{"compound": "tetragonal P42/nmc ZrO2 with Sr substituting 6.25% of the cation sites and charge-compensating vacancies on 3.12% of the O sites", "system": "in-plane lattice fixed to the polar phase's (001) plane at 0% biaxial strain, most stable orientation of this phase, one Zr30Sr2O62 special quasirandom structure", "method": "r²SCAN+rVV10", "remark": "the tetragonal cell is distorted, and is tetragonal only on average", "volume per cation site [Å3]": 34.38, "σin-plane, mean (+ tensile, − compressive) [GPa]": 0.8}
{"compound": "4H-carborundum", "system": "pair made of a hydrogen interstitial and a substitutional germanium impurity at the silicon site (H_i–Ge_Si), 4H polytype, charge +1, Cs symmetry, local vibrational mode: the highest of 2, mainly a stretch of C-H", "method": "HSE06 at r²SCAN's lattice", "harmonic frequency ω [cm⁻¹]": 2770}
{"compound": "zinc blende GaN co-doped with 25% Zn and 25% Zr on the cation sites", "system": "σ = 0, single SQS configuration, Ga24Zn12Zr12N48", "method": "DFT (PBEsol)", "remark": "not checked against measurements", "relative energy with respect to the wurtzite phase [meV per formula unit]": 34.6}
{"compound": "Si(SiH3)2F-SiH3 + HO2⁻ reaction in water (Si–Si bond oxidation, silicon cluster model)", "system": "stepwise oxidation mechanism, 3 additional explicit waters, etchant concentration 1 mol/L", "method": "ωB97M-V/SMD//B3LYP-D4", "remark": "this method missed its lab check; no saddle was found, so a constrained structure stands in for it", "Eel(TS1, Si-O formation) − Eel(separated reactants) [kJ/mol]": -36.5}
{"compound": "cubic diamond (carbon)", "system": "substitutional cadmium impurity (Cd_C), lowest formation energy configuration for each q", "method": "DD-r²SCAN", "acceptor ionization energy (0/-) [eV]": 2.72, "pressure coefficient of ε(0/-1) − EV [meV/GPa]": 3, "rate of change with pressure of EC − ET for the (0/-1) level [meV/GPa]": 3}
{"compound": "interstitial H in amorphous In-Ga-Zn oxide (In:Ga:Zn = 2:3:1)", "system": "charge -1, with H bonded to Ga at 1.54 Å, and 2.21 Å from the nearest O", "method": "r2SCAN meta-GGA", "remark": "a learned potential made the glass; this method's wavenumbers just missed their lab check", "highest harmonic wavenumber of H [cm⁻¹]": 2012, "net charge on H by Bader partitioning [e]": -0.40}
{"compound": "disilicon dinitride oxide", "space_group": "Cmc2_1", "system": "substitutional phosphorus impurity at the nitrogen site (P_N)", "method": "r²SCAN with HSE06 band edges", "remark": "such peaks were too low in GaN", "luminescence peak if a centre of charge -2 captures a hole radiatively [eV]": 2.67}
{"compound": "clean ruthenium (0001) surface", "system": "RuO4 adsorbed on a full inhibitor layer of methanesulfonic acid (bound by MeSO3H → CH3SO3* + ½ H2; 5.7 per nm²), 1.57 nm² supercell, gas pressure 10 Pa", "method": "transition-state theory on r²SCAN+rVV10", "remark": "not checked against measurements; each molecule is taken to wait as the bound ion; the adsorbed precursor is ionized, so this holds only at about one per cell; with estimated vibrations", "base-10 logarithm of the equilibrium fractional coverage of the intact adsorbate at 250 °C, without reactions": 0.0}
{"compound": "amorphous SiO2 with 4.1 OH per nm²", "system": "MoO2Cl2 adsorbed on a full inhibitor layer of (dimethylamino)trimethylsilane (bound by SiMe3(NMe2) + H* → SiC3H9* + C2H7N; 2.8 per nm²), less one molecule per cell,, 1.45 nm² cell", "method": "ωB97M-V//r²SCAN+rVV10", "remark": "not checked against measurements; one patch of a glass that a learned potential made; the slab has a lower form", "ΔE_ads for the molecularly adsorbed state (negative = stable) [eV]": -0.51}
{"compound": "rutile SnO2", "space_group": "P42/mnm", "system": "Ga on Sn's site, charge +1, spin 1, about C2v symmetry, nucleus: Sn with 6 O at 2.02 to 2.19 Å, 2.19 Å from the atom with the most spin, mean of 2 alike", "method": "r²SCAN on HSE06 geometries", "site spin magnetisation (Voronoi-cell integration) [electrons]": -0.007}
{"compound": "Pca2₁ ZrO2 with La on 12.5% and Ta on 12.5% of the cation sites", "system": "no applied stress, Zr24La4Ta4O64 quasirandom supercell (one configuration), homogeneous reversal via polar-spacer layer interchange", "method": "r²SCAN+rVV10", "remark": "the polar phase is strongly distorted", "volume per cation site at the transition state [Å3]": 35.43, "calculated band-gap energy (at the transition state) [eV]": 4.1}
{"compound": "splitting of YCl2(H2O)-OY(OH)2(H2O) (Y2O3 model cluster) at the Y–O bond by H2O2 (its O–O bond remaining unbroken) under aqueous conditions", "system": "3 extra explicit H2O, [etchant] = 1 M, incoming ligand coordinates to the metal first", "method": "ωB97M-V/C-PCM//B3LYP-D4", "remark": "this method missed its lab check; includes the metal's uptake of water; the metal may hold too few waters; forms with a further bridge, which can be much lower, were left out", "G_rel of the reactant complex (RC) at 25 °C, with the infinitely separated reactants set to zero [kJ/mol]": -115.6, "relative Gibbs energy of TS1 (Y-O formation, 25 °C, separated reactants taken as zero) [kJ/mol]": -71.5, "free energy of intermediate 1 (bond not yet cleaved, new ligand other than water bound to the metal) at 25 °C with respect to the separated reactants [kJ/mol]": -118.6, "relative free energy of the bond-intact second intermediate bearing a new non-aqua ligand on the metal (25 °C, sum of isolated reactants set to zero) [kJ/mol]": -128.3, "free energy of the third transition state (2 hydrogen transfers) relative to the isolated reactants at 25 °C [kJ/mol]": -87.2, "Gibbs free energy of the third intermediate (bond intact, new non-water ligand on the metal) relative to the separated reactants at 25 °C [kJ/mol]": -90.8}